{"formula": "barium zinc tin germanide (Ba2Zn4Sn3Ge)", "sg": "P-4m2", "xc": "r2SCAN meta-GGA", "states at the Fermi level per eV per atom of its element (Ba 5d)": 0.21, "states at the Fermi level per eV per atom of its element (Zn 3d)": 0.011, "states at the Fermi level per eV per atom of its element (Sn 5s)": 0.027, "states at the Fermi level per eV per atom of its element (Sn 5p)": 0.42, "states at the Fermi level per eV per atom of its element (Ge 4s)": 0.069, "states at the Fermi level per eV per atom of its element (Ge 4p)": 0.50}
{"formula": "Ba4LaS5", "sg": "I4/m", "xc": "r²SCAN+rVV10", "states at the Fermi level per eV per atom of its element (Ba 5d)": 0.41, "states at the Fermi level per eV per atom of its element (La 5d)": 0.65, "states at the Fermi level per eV per atom of its element (La 4f)": 0.096, "states at the Fermi level per eV per atom of its element (S 3p)": 0.028}
{"formula": "La2Pd4Al3Sn intermetallic", "sg": "P-4m2", "xc": "r2SCAN meta-GGA", "states at the Fermi level per eV per atom of its element (La 5d)": 0.92, "states at the Fermi level per eV per atom of its element (La 4f)": 0.089, "states at the Fermi level per eV per atom of its element (Pd 4d)": 0.21, "states at the Fermi level per eV per atom of its element (Al 3p)": 0.71, "states at the Fermi level per eV per atom of its element (Sn 5s)": 0.022, "states at the Fermi level per eV per atom of its element (Sn 5p)": 0.36}
{"formula": "Pd4Cu3Zn2 intermetallic", "sg": "P-3m1", "xc": "r2SCAN meta-GGA", "states at the Fermi level per eV per atom of its element (Pd 4d)": 0.20, "states at the Fermi level per eV per atom of its element (Cu 3d)": 0.13, "states at the Fermi level per eV per atom of its element (Zn 3d)": 0.009}
{"formula": "lanthanum manganese selenide (LaMnSe3)", "sg": "Pnma", "xc": "r2SCAN meta-GGA", "states at the Fermi level per eV per atom of its element (La 5d)": 0.12, "states at the Fermi level per eV per atom of its element (La 4f)": 0.041, "states at the Fermi level per eV per atom of its element (Mn 3d)": 0.33, "states at the Fermi level per eV per atom of its element (Se 4p)": 0.33}
{"formula": "Ba12Pd6Ag intermetallic", "sg": "Im-3", "xc": "r2SCAN meta-GGA", "states at the Fermi level per eV per atom of its element (Ba 5d)": 0.54, "states at the Fermi level per eV per atom of its element (Pd 4d)": 0.069, "states at the Fermi level per eV per atom of its element (Ag 4d)": 0.014}
{"formula": "rhodium iridium oxide (RhIrO4)", "sg": "Cmmm", "xc": "r2SCAN meta-GGA", "states at the Fermi level per eV per atom of its element (Rh 4d)": 0.53, "states at the Fermi level per eV per atom of its element (Ir 5d)": 0.90, "states at the Fermi level per eV per atom of its element (O 2p)": 0.30}
{"formula": "ZrTiRu intermetallic", "sg": "P4/nmm", "xc": "r2SCAN meta-GGA", "states at the Fermi level per eV per atom of its element (Zr 4d)": 0.93, "states at the Fermi level per eV per atom of its element (Ti 3d)": 0.97, "states at the Fermi level per eV per atom of its element (Ru 4d)": 0.49}
{"formula": "Y4ScAg3 intermetallic", "sg": "Pmmm", "xc": "r2SCAN meta-GGA", "states at the Fermi level per eV per atom of its element (Y 4d)": 0.93, "states at the Fermi level per eV per atom of its element (Sc 3d)": 1.61, "states at the Fermi level per eV per atom of its element (Ag 4d)": 0.057}
{"formula": "Mg6PdAu intermetallic", "sg": "I4/mmm", "xc": "r2SCAN meta-GGA", "states at the Fermi level per eV per atom of its element (Pd 4d)": 0.11, "states at the Fermi level per eV per atom of its element (Au 5d)": 0.035}
{"formula": "AuSbAs", "sg": "P2_13", "xc": "r2SCAN meta-GGA", "states at the Fermi level per eV per atom of its element (Au 5d)": 0.22, "states at the Fermi level per eV per atom of its element (Sb 5s)": 0.081, "states at the Fermi level per eV per atom of its element (Sb 5p)": 0.45, "states at the Fermi level per eV per atom of its element (As 4s)": 0.059, "states at the Fermi level per eV per atom of its element (As 4p)": 0.53}
{"formula": "Pd2PtCd intermetallic", "sg": "Cmmm", "xc": "r2SCAN meta-GGA", "states at the Fermi level per eV per atom of its element (Pd 4d)": 0.52, "states at the Fermi level per eV per atom of its element (Pt 5d)": 1.03, "states at the Fermi level per eV per atom of its element (Cd 4d)": 0.007}
{"formula": "Au2AlSn intermetallic", "sg": "P2_1/m", "xc": "r2SCAN meta-GGA", "states at the Fermi level per eV per atom of its element (Au 5d)": 0.073, "states at the Fermi level per eV per atom of its element (Al 3p)": 0.30, "states at the Fermi level per eV per atom of its element (Sn 5s)": 0.12, "states at the Fermi level per eV per atom of its element (Sn 5p)": 0.35}
{"formula": "NaSi17", "sg": "Fd-3m", "xc": "r2SCAN meta-GGA", "states at the Fermi level per eV per atom of its element (Si 3p)": 0.091}
{"formula": "CaPd7Bi2 intermetallic", "sg": "I4/mmm", "xc": "r2SCAN meta-GGA", "states at the Fermi level per eV per atom of its element (Ca 3d)": 0.14, "states at the Fermi level per eV per atom of its element (Pd 4d)": 0.12, "states at the Fermi level per eV per atom of its element (Bi 6s)": 0.051, "states at the Fermi level per eV per atom of its element (Bi 6p)": 0.31}
{"formula": "Ni8GeP2", "sg": "Immm", "xc": "r2SCAN meta-GGA", "states at the Fermi level per eV per atom of its element (Ni 3d)": 0.62, "states at the Fermi level per eV per atom of its element (Ge 4s)": 0.036, "states at the Fermi level per eV per atom of its element (Ge 4p)": 0.32, "states at the Fermi level per eV per atom of its element (P 3p)": 0.35}
{"formula": "Sr3Rh4Ga2", "sg": "C2/m", "xc": "r2SCAN meta-GGA", "states at the Fermi level per eV per atom of its element (Sr 4d)": 0.18, "states at the Fermi level per eV per atom of its element (Rh 4d)": 0.65, "states at the Fermi level per eV per atom of its element (Ga 4s)": 0.036, "states at the Fermi level per eV per atom of its element (Ga 4p)": 0.41}
{"formula": "ordered In0.2Ga0.4Al0.4", "sg": "C2/m", "xc": "r2SCAN meta-GGA", "states at the Fermi level per eV per atom of its element (In 5s)": 0.19, "states at the Fermi level per eV per atom of its element (In 5p)": 0.20, "states at the Fermi level per eV per atom of its element (Ga 4s)": 0.056, "states at the Fermi level per eV per atom of its element (Ga 4p)": 0.25, "states at the Fermi level per eV per atom of its element (Al 3p)": 0.21}
{"formula": "BaAu6Al", "sg": "R-3m", "xc": "r2SCAN meta-GGA", "states at the Fermi level per eV per atom of its element (Ba 5d)": 0.24, "states at the Fermi level per eV per atom of its element (Au 5d)": 0.044, "states at the Fermi level per eV per atom of its element (Al 3p)": 0.30}
{"formula": "BaPd3Ag9 intermetallic", "sg": "C2/m", "xc": "r2SCAN meta-GGA", "states at the Fermi level per eV per atom of its element (Ba 5d)": 0.37, "states at the Fermi level per eV per atom of its element (Pd 4d)": 0.24, "states at the Fermi level per eV per atom of its element (Ag 4d)": 0.039}
{"formula": "Sc5ZrIn4", "sg": "P4/mmm", "xc": "r2SCAN meta-GGA", "states at the Fermi level per eV per atom of its element (Sc 3d)": 0.79, "states at the Fermi level per eV per atom of its element (Zr 4d)": 0.93, "states at the Fermi level per eV per atom of its element (In 5s)": 0.022, "states at the Fermi level per eV per atom of its element (In 5p)": 0.19}
{"formula": "BaPtAuIn intermetallic", "sg": "R3m", "xc": "r2SCAN meta-GGA", "states at the Fermi level per eV per atom of its element (Ba 5d)": 0.38, "states at the Fermi level per eV per atom of its element (Pt 5d)": 0.23, "states at the Fermi level per eV per atom of its element (Au 5d)": 0.069, "states at the Fermi level per eV per atom of its element (In 5s)": 0.057, "states at the Fermi level per eV per atom of its element (In 5p)": 0.79}
{"formula": "strontium ruthenium palladium germanide (SrRuPdGe2)", "sg": "I-4m2", "xc": "r2SCAN meta-GGA", "states at the Fermi level per eV per atom of its element (Sr 4d)": 0.22, "states at the Fermi level per eV per atom of its element (Ru 4d)": 0.51, "states at the Fermi level per eV per atom of its element (Pd 4d)": 0.13, "states at the Fermi level per eV per atom of its element (Ge 4s)": 0.034, "states at the Fermi level per eV per atom of its element (Ge 4p)": 0.21}
{"formula": "ordered Cu3Sn0.5Si0.5", "sg": "Pmm2", "xc": "r2SCAN meta-GGA", "states at the Fermi level per eV per atom of its element (Cu 3d)": 0.086, "states at the Fermi level per eV per atom of its element (Sn 5s)": 0.054, "states at the Fermi level per eV per atom of its element (Sn 5p)": 0.41, "states at the Fermi level per eV per atom of its element (Si 3p)": 0.39}